Calculated properties

2H-aluminum nitride, substitutional silicon impurity at the aluminum site adjacent to a substitutional titanium impurity at the aluminum site, charge 0, spin 1, about C1 symmetry, nucleus: Al with 4 N at 1.85 to 1.91 Å, 2.95 Å from the atom with the most spin by DFT-HSE06 → ²⁷Al C$_{Q}$ 1.49 MHz, η$_{Q}$ 0.71, Voronoi atomic spin population ρ 0.016 electrons, s contribution to the site's PAW-sphere spin magnetisation 0.002 electrons, d-projected spin magnetization within the atom's PAW sphere 0.004 electrons